Computed values

- ordered Ta₀.₂₅Nb₀.₇₅N in P-6m2, #187, under uniaxial strain of -1.6% in the [11-20] direction: PET-MAD-S 1.6 (machine-learned potential) strain energy E_s 3.942 meV atom⁻¹, longitudinal stress in uniaxial tension (+) or compression (−) -7.318 GPa
- ordered W₀.₂₅Mo₀.₇₅S₂ in Imm2, #44, (010) biaxial strain, ε_∥ = -1.5%, ε_⊥ = 0: GFN1-xTB (tight binding) (remark: doubtful: it relaxed to a cell whose proportions differ from the given one's by over 8%) strain energy E_s 5.111 meV atom⁻¹, average in-plane stress (tensile positive) -3.218 GPa
- cubic CdS in F-43m, #216, under uniaxial strain of +1.5% in the [001] direction: Stillinger-Weber (force field) strain energy E_s 1.534 meV atom⁻¹, longitudinal stress in uniaxial tension (+) or compression (−) 1.324 GPa
- Ta₂O₅ in Cm, #8, under +3% shear between [100] and [010]: r²SCAN strain energy E_s 2.246 meV atom⁻¹, shear stress 1.839 GPa
- Ti3Fe5 in Im-3m, -1% biaxial strain in the (001) plane: EAM (force field) strain energy E_s 1.321 meV atom⁻¹, average in-plane stress (tensile positive) -1.569 GPa
- ordered Cd₀.₅Hg₀.₅Se in P3m1, #156, -3% (11-20) biaxial strain: PBEsol strain energy E_s 10.04 meV atom⁻¹, average in-plane stress (tensile positive) -1.711 GPa
- Ge₂SbAlS₅, sheet, in-plane strain: +0.8%, biaxial: PBE strain energy E_s 1.081 meV atom⁻¹, avg. in-plane σ_2D (tension > 0) 1.572 N/m
- CdZn₃S₃Se in R3m, #160, (0001) biaxial strain, ε_∥ = +3%, ε_⊥ = 0: SevenNet-0 (machine-learned potential) strain energy E_s 17.25 meV atom⁻¹, average in-plane stress (tensile positive) 3.813 GPa
- Ag2PdO2 in Immm, +0.75% shear strain between [010] and [001]: PBEsol strain energy E_s -0.019 meV atom⁻¹, shear stress -0.010 GPa
- ordered ZnS₀.₅Se₀.₅ in P-4m2, #115, (110) biaxial strain, ε_∥ = +2.4%, ε_⊥ = 0: PBE strain energy E_s 9.198 meV atom⁻¹, average in-plane stress (tensile positive) 3.017 GPa
- stannite-type Ag₂ZnSnS₄, +2.4% (100) biaxial strain: PET-OMAD-S (machine-learned potential) strain energy E_s 4.112 meV atom⁻¹, average in-plane stress (tensile positive) 1.213 GPa
- ZrSiO4 in I41/amd, +1.5% biaxial strain in the (001) plane, other dimensions held: PET-OMat-S (machine-learned potential) strain energy E_s 6.355 meV atom⁻¹, average in-plane stress (tensile positive) 5.766 GPa